Q: What does r2SCAN give for the Al$_\text{Sn}$ defect (12-fold site) in La$_3$Co$_4$Sn$_{13}$ (Pm$\bar{3}$n) (1 in 26)?
A: The D(E) averaged from about 0.4 eV below to about 0.4 eV above E$_F$ is 0.378 states/eV per atom.

Q: What does PBE+D3(BJ) give for a sheet of Mo3SSe5 (Cm) (2 layers) (remark: doubtful)?
A: The electron affinity χ is 3.7 eV.

Q: What does GFN1-xTB (tight binding) give for W3HfS8 (P-6m2)?
A: The D(E) averaged from about 0.4 eV below to about 0.4 eV above E$_F$ is 0.197 states/eV per atom.

Q: What does PBEsol give for Al substituting for Si in Ti3C2Si (P63/mmc) (1 in 8)?
A: The D(E) averaged from about 0.4 eV below to about 0.4 eV above E$_F$ is 0.295 states/eV per atom.

Q: What does r2SCAN give for the neutral V$_\text{Se}$ defect in alpha-cadmium indium selenide (28-atom cell)?
A: The mean outward NN displacement Δr around the defect is -0.115 angstrom and the displacement d$_{max}$ of the most displaced host atom is 0.544 angstrom.

Q: What does PET-OMat-S (machine-learned potential) give for the (001) surface plane of B20 manganese monosilicide (4.5 Å film)?
A: The surface energy γ is 2.0 J m⁻².

Task: estimate the HSE06 result for the neutral V$_\text{P}$ defect (next to 3 Al and 1 In) in In$_2$AlP$_3$ (P3m1) (24-atom cell).
Answer: calculated max. energy gap near E$_F$ 0.508 eV and calculated energy of the lowest unoccupied state relative to the highest occupied state 0.000 eV

Q: What does PET-OMat-S (machine-learned potential) give for the (100) surface plane of AgAuSn (I4mm) (7.3 Å film)?
A: The surface energy γ is 0.6 J m⁻².

Task: estimate the LDA result for a neutral W interstitial in NbWTe4 (P-6m2) (24-atom cell, from the pure elements) (remark: doubtful: it includes the strain energy of another functional's geometry).
Answer: E$_f$ 2.1 eV

Q: What does r2SCAN+rVV10 give for Sb substituting for Te in PbSnSe2Te (R3m) (1 in 7) (remark: doubtful: it includes the strain energy of another functional's geometry)?
A: The substitution energy E$_{sub}$ is 0.8 eV.

Q: What does r2SCAN give for the neutral H$_\text{i}$ defect in MgGa$_3$ (P6$_3$/mmc) (24-atom cell) (remark: doubtful)?
A: The D(E) averaged from about 0.4 eV below to about 0.4 eV above E$_F$ is 0.381 states/eV per atom.

Task: estimate the PBE0@PBE result for ordered SnS$_{1.5}$Se$_{0.5}$ (Cm).
Answer: calculated bandgap energy 2.4 eV

Task: estimate the PBE result for a sheet of SnS.
Answer: ionization potential 4.4 eV

Task: estimate the rigid-ion Morse (force field) result for ordered Sn$_{0.5}$Si$_{0.5}$O$_2$ (Cmmm).
Answer: Voigt–Reuss–Hill shear modulus 118.3 GPa, Young's modulus (Voigt–Reuss–Hill average) 308.1 GPa, ν$_H$ 0.302, polycrystalline longitudinal elastic wave velocity v$_l$ 8.489 km s⁻¹, v$_t$ (polycrystal) 4.522 km s⁻¹ and elastic-constant Debye temperature T$_D$ 696.3 K

Task: estimate the vdW-DF result for a free-standing 2D crystal of TiSnS$_4$ (P2/m) (2 layers) (remark: doubtful: the gap is so narrow that the bands may be crossed or inverted).
Answer: calculated smallest valence-to-conduction band gap at the same k-point 0.686 eV

Q: What does r2SCAN+rVV10 give for the As$_\text{Se}$ defect in Mg$_2$CdSe$_2$S (Cmc2$_1$) (8.33% As)?
A: The net spin magnetisation per cell is 1 μB and the largest atomic spin magnetic moment is 0.326 μB.

Q: What does PBEsol give for MnP-type PdSi (Pnma)?
A: The calculated bandgap energy is 0.0 eV.
In the lab, it shows a band gap of 0 eV (B31, a metal, no gap).

Q: What does r2SCAN+D3(BJ) give for BiSb$_3$S$_4$Br$_4$ (Pm) (remark: doubtful: it includes the strain energy of another functional's geometry)?
A: The mixing enthalpy with respect to Pnma SbSBr and Pnma BiSBr is 0.902 meV/atom.

Task: estimate the PBE result for HfPtSi$_2$ (Pmn2$_1$).
Answer: ΔH$_f$ -0.6 eV/atom

Q: What does optB88-vdW give for a sheet of TaWSe4 (C2/m) (1 layer)?
A: The D(E) averaged from about 0.2 eV below to about 0.2 eV above E$_F$ is 0.532 states/eV per atom.

Task: estimate the PBE result for Si substituting for Ge (site 1 of 2) in HfZrGe2O8 (I-4) (1 in 4).
Answer: a 4.867 angstrom, cell parameter along the c axis 10.63 angstrom, average distance from the impurity site to the 4 nearest atoms 1.681 angstrom and volume change per atom -1.522 %

Q: What does PBEsol give for Co$_2$NiSi$_6$ (P$\bar{3}$m1)?
A: The a is 3.759 angstrom and the cell parameter along the c axis is 9.267 angstrom.

Q: What does PBEsol give for the (110) surface plane of PtAgCu$_2$ (Pmm2) (4.4 Å film) (remark: doubtful)?
A: The D(E) averaged from about 0.2 eV below to about 0.2 eV above E$_F$ is 0.506 states/eV per atom.

Task: estimate the r2SCAN result for the (001) surface of MoPt2-type VPt2 (Immm) (8.4 Å film).
Answer: D(E) averaged from about 0.2 eV below to about 0.2 eV above E$_F$ 1.248 states/eV per atom

Q: What does PBE give for the S$_\text{N}$ defect in WC-type niobium nitride (25% S)?
A: The D(E) averaged from about 0.4 eV below to about 0.4 eV above E$_F$ is 0.265 states/eV per atom.

Q: What does LDA give for ordered MoS$_{1.5}$Te$_{0.5}$ (Cm) (remark: doubtful: it includes the strain energy of another functional's geometry)?
A: The ΔH$_f$ is -0.9 eV/atom.

Task: estimate the PBEsol result for the (10$\bar{1}$0) surface plane of gallium fluoride (GaF$_3$) (R$\bar{3}$c) (7.2 Å film) (remark: doubtful).
Answer: surface energy γ 0.8 J m⁻²

Task: estimate the PBEsol result for the neutral In$_\text{Ga}$ defect in InGaO$_3$ (R3c) (40-atom cell).
Answer: mean outward NN displacement Δr around the defect 0.116 angstrom and displacement d$_{max}$ of the most displaced host atom 0.148 angstrom

Task: estimate the HSE06@PBE result for the (0001) surface plane of LuInO$_3$ (R$\bar{3}$) (9.8 Å film).
Answer: calculated bandgap energy 3.7 eV

Q: What does PBEsol give for the (010) surface plane of ordered Ta$_{0.5}$Nb$_{0.5}$C (R$\bar{3}$m) (4.7 Å film)?
A: The work function Φ is 4.2 eV.

Task: estimate the SevenNet-l3i5 (machine-learned potential) result for CoNiCuPd (Pmm2).
Answer: ΔH$_f$ 0.0 eV/atom

Q: What does LDA give for a sheet of ZrSnS4 (P2/m) (2 layers)?
A: The electron affinity χ is 6.6 eV.